Calculated properties

HSE06-D3(BJ)//r2SCAN+rVV10 gives the reaction N2H4(g) → N2H3* + H* (dissociative adsorption; N2H3 goes to the Al atom and H to the N atom) at two top atoms that face each other across a trough (bare Al and bare N) on clean (10-10) AlN (1.23 nm² cell) (remark: not checked against measurements) an adsorption energy before reaction (negative if bound) of -2.70 eV and a reaction energy (from the separated reactants to the product) of -3.32 eV. rev-vdW-DF2//r2SCAN+rVV10 gives the ligand transfer O* + PCl3 → O-PCl2* + Cl*, which hands Cl to a top Zr atom (originally bonded to 6 O) on bare monoclinic ZrO2(-111) (1.33 nm² cell) (remark: not checked against measurements) an adsorption energy before reaction (negative if bound) of -0.86 eV. r2SCAN+rVV10 predicts that the reaction AsH2C(CH3)3(g) → AsHC(CH3)3* + H* (dissociative adsorption) at two top atoms that face each other across a trough (bare Si and bare Si) on Si(110) surface with its remaining dangling bonds terminated by H (1.25 nm² cell) (remark: not checked against measurements; that state lies past the path's highest saddle) has an adsorption energy before reaction (negative if bound) of -1.12 eV. r2SCAN+rVV10 gives the reaction SiF4(g) → SiF3* + F* (dissociative adsorption) at the two atoms of one dimer (bare Si and bare Si) on otherwise H-terminated 3C-SiC(001)-(2×1) surface (1.52 nm² cell) (remark: not checked against measurements) an adsorption energy before reaction (negative if bound) of -0.32 eV and a reaction energy (from the separated reactants to the product) of -2.84 eV. RPBE//r2SCAN+rVV10 predicts that the etch step CH3Cl(g) → CH3 (on 1 Ru) + Cl (on 1 Ru) (CH3Cl breaking its C-Cl bond) on bare RuO2(110) (1.18 nm² cell) (remark: not checked against measurements; its electronic state is in doubt; r2SCAN+rVV10's magnetism here may be an artefact) has an adsorption energy before reaction (negative if bound) of -0.15 eV and a reaction energy (from the separated reactants to the product) of 0.06 eV. rev-vdW-DF2//r2SCAN+rVV10 predicts that the reaction SiHMe3 → SiMe3* + H* (dissociative adsorption) on clean Al(111) (1.10 nm² cell) (remark: not checked against measurements) has an adsorption energy before reaction (negative if bound) of -0.40 eV and a reaction energy (from the separated reactants to the product) of 0.03 eV. HSE06-D3(BJ)//r2SCAN+rVV10 with a CCSD(T) cluster correction gives the etch step (*O)3SiF + ClF3(g) → (*O)2SiF2 + *OClF2 (ClF3 breaking the Si-O back bond) on amorphous SiO2 with a surface F coverage of 4.1 nm⁻² (at the Si that starts bonded to F at 1.56, O at 1.61, O at 1.62 and O at 1.64 Å, whose 1.64 Å bond breaks, 1.45 nm² cell) (remark: not checked against measurements; one patch of a glass that a learned potential made; one site of one small amorphous model; the surface is metastable, as it has a lower form) an adsorption energy before reaction (negative if bound) of -0.39 eV and a reaction energy (from the separated reactants to the product) of -1.24 eV. RPBE//r2SCAN+rVV10 predicts that the reaction NH2* + H2O2 → OOH* + NH3 (surface group's replacement) on GaN(10-10), with one NH2 on each top Ga and one H on each top N (0.99 nm² cell) (remark: not checked against measurements) has an adsorption energy before reaction (negative if bound) of -0.25 eV, a reaction energy (from the separated reactants to the separated products) of -0.45 eV, a reaction energy (from the separated reactants to the separated products, at the best site found) of -0.65 eV and a reaction energy (from the separated reactants to the adsorbed products, before desorption) of 0.76 eV. HSE06-D3(BJ)//r2SCAN+rVV10 with a ωB97M-V cluster correction gives the etch step (*Ge)Ge(OH)3 + HCl(g) → *GeH + GeCl(OH)3(g) (HCl breaking the last Ge-Ge back bond) on Ge(111) with a single hydrogen atom chemisorbed on each first-layer germanium atom (1.25 nm² cell) (remark: not checked against measurements) an adsorption energy before reaction (negative if bound) of -0.37 eV, a reaction energy (from the separated reactants to the separated products) of 0.12 eV, a reaction energy (from the separated reactants to the adsorbed products, before desorption) of -0.24 eV and a desorption energy of the gaseous product of 0.35 eV. RPBE//r2SCAN+rVV10 predicts that the ligand transfer F* + AlCl(CH3)2 → CH3* + AlFCl(CH3), which hands CH3 to a top Zr atom (originally bonded to 6 F) on beta-ZrF4 (-111) (1.80 nm² cell) (remark: not checked against measurements) has an adsorption energy before reaction (negative if bound) of -0.23 eV, a reaction energy (from the separated reactants to the separated products) of 0.63 eV, a reaction energy (from the separated reactants to the adsorbed products, before desorption) of 0.20 eV and a desorption energy of the gaseous product of 0.44 eV. RPBE//r2SCAN+rVV10 gives the reaction O-H* + TiCl4 → O-TiCl3* + HCl (first ligand exchange) on OH-covered bixbyite Y2O3(111), bridging OH site density 3.1 per nm² (1.94 nm² cell) (remark: not checked against measurements) an adsorption energy before reaction (negative if bound) of -1.21 eV, a reaction energy (from the separated reactants to the separated products, at the best site found) of -0.77 eV and a reaction energy (from the separated reactants to the adsorbed products, before desorption) of -0.56 eV. HSE06-D3(BJ)//r2SCAN+rVV10 predicts that the ligand transfer O* + NbCl5 → O-NbCl4* + Cl*, which hands Cl to a top Ga atom (originally bonded to 3 O) on clean β-Ga2O3(010) (1.37 nm² cell) (remark: not checked against measurements; the surface is metastable, as it has a lower form) has an adsorption energy before reaction (negative if bound) of -3.75 eV. r2SCAN+rVV10 gives the reaction O-H* + SiMe2(OMe)2 → O-SiMe2(OMe)* + MeOH (first ligand exchange) on hydroxylated α-phase Al2O3(0001) at 15.3 bridging OH per nm² (1.37 nm² cell) (remark: not checked against measurements) an adsorption energy before reaction (negative if bound) of -0.82 eV, a reaction energy (from the separated reactants to the separated products) of -0.12 eV, a reaction energy (from the separated reactants to the separated products, at the best site found) of -0.24 eV, a reaction energy (from the separated reactants to the adsorbed products, before desorption) of -0.84 eV and a desorption energy of the gaseous product of 0.72 eV. rev-vdW-DF2//r2SCAN+rVV10 predicts that the reaction Al(CH3)3(g) → Al(CH3)2* + CH3* (dissociative adsorption; Al(CH3)2 goes to the P atom and CH3 to the In atom) at two top atoms that face each other across a trough (bare In and bare P) on clean (110) InP (1.47 nm² cell) (remark: not checked against measurements) has an adsorption energy before reaction (negative if bound) of -1.24 eV. HSE06-D3(BJ)//r2SCAN+rVV10 predicts that the ligand transfer F* + SiCl(CH3)3 → Cl* + SiF(CH3)3, which hands Cl to a top Al atom (originally bonded to 4 F and 2 O) on AlOF (amorphous) (1.39 nm² cell) (remark: not checked against measurements; one site of one small amorphous model; the starting site has a lower form) has an adsorption energy before reaction (negative if bound) of -0.72 eV, a reaction energy (from the separated reactants to the separated products) of -0.11 eV, a reaction energy (from the separated reactants to the adsorbed products, before desorption) of -1.42 eV and a desorption energy of the gaseous product of 1.31 eV. rev-vdW-DF2//r2SCAN+rVV10 gives the etch step CH2F2(g) → CH2F (on 1 Ni and 1 O) + F (on 1 Ni) (CH2F2 breaking its C-F bond) on clean NiO(100) (1.38 nm² cell) (remark: not checked against measurements; no Hubbard U) an adsorption energy before reaction (negative if bound) of -0.30 eV and a reaction energy (from the separated reactants to the product) of -0.27 eV.